First-principles data

crystal	symmetry	method	result	experimental value
Lu2Hf2O7	C2/m, #12	HSE06	volumetric mass density 7.843 g/cm³; average nearest-neighbor distance 2.004 Å; cell length a 6.793 Å; lattice parameter b 9.386 Å; unit-cell parameter c 5.526 Å; β (conventional cell) 100.2 deg	Lu2Hf2O7 (defect-fluorite, Fm-3m): density = 9.95 g/cm³
V3CoIr2	C2/m, #12	r2SCAN	volumetric mass density 12.73 g/cm³; average nearest-neighbor distance 2.559 Å; cell length a 8.127 Å; lattice parameter b 3.794 Å; unit-cell parameter c 5.235 Å; β (conventional cell) 105.5 deg	-
PbBi2S4	R-3m, #166	r2SCAN+rVV10	volumetric mass density 6.837 g/cm³; average nearest-neighbor distance 2.822 Å; cell length a 4.061 Å; unit-cell parameter c 38.43 Å; average Pb-site bond length (6 nearest neighbors) 2.945 Å	PbBi2S4 (galenobismutite, Pnma): density = 7.19 g/cm³ (X-ray density, X-ray cell)
ordered Mg0.5Hg0.5S0.5Se0.25Te0.25	Cm, #8	r2SCAN	volumetric mass density 5.430 g/cm³; average nearest-neighbor distance 2.544 Å; cell length a 15.76 Å; lattice parameter b 4.309 Å; unit-cell parameter c 7.303 Å; β (conventional cell) 117.3 deg	-
Au2SiSe3	Imm2, #44	r2SCAN	volumetric mass density 7.465 g/cm³; average nearest-neighbor distance 2.392 Å; cell length a 4.074 Å; lattice parameter b 11.99 Å; unit-cell parameter c 6.002 Å; average Au-site bond length (4 nearest neighbors) 2.638 Å	-
Hf2Pb2CGe3	Pmm2, #25	r2SCAN	volumetric mass density 8.008 g/cm³; average nearest-neighbor distance 2.523 Å; cell length a 3.359 Å; lattice parameter b 4.617 Å; unit-cell parameter c 13.39 Å; average Hf-site bond length (4 nearest neighbors) 2.539 Å	-
ordered Cd0.8Hg0.2Se	I-4m2, #119	r2SCAN	volumetric mass density 5.987 g/cm³; average nearest-neighbor distance 2.658 Å; cell length a 4.349 Å; unit-cell parameter c 30.66 Å; average Se-site bond length (4 nearest neighbors) 2.660 Å	-
FrRb2Ag3As2	R-3m	HSE06	volumetric mass density 5.611 g/cm³; average nearest-neighbor distance 2.988 Å; cell length a 6.353 Å; unit-cell parameter c 22.04 Å; average As-site bond length (3 nearest neighbors) 2.551 Å	-
HfZr3N	Pm-3m, #221	r2SCAN	volumetric mass density 8.214 g/cm³; average nearest-neighbor distance 2.464 Å; cell length a 4.551 Å; average N-site bond length (6 nearest neighbors) 2.275 Å	-
KRhTeSe	R3m, #160	HSE06	volumetric mass density 5.696 g/cm³; average nearest-neighbor distance 2.745 Å; mean Se–neighbor distance (3 nearest neighbors) 2.584 Å; mean Te–neighbor distance (3 nearest neighbors) 2.628 Å	-
cubic Ni4N	-	r2SCAN	volumetric mass density 8.216 g/cm³; average nearest-neighbor distance 1.998 Å; cell length a 3.691 Å; mean radius of the first coordination shell around the nickel site 2.355 Å	a = 3.72 Å (cubic, Fe4N type)
Zr2PtS3Se3	P3m1, #156	r2SCAN+D3(BJ)	volumetric mass density 5.783 g/cm³; average nearest-neighbor distance 2.548 Å; cell length a 3.688 Å; unit-cell parameter c 17.32 Å; average Zr-site bond length (6 nearest neighbors) 2.618 Å	-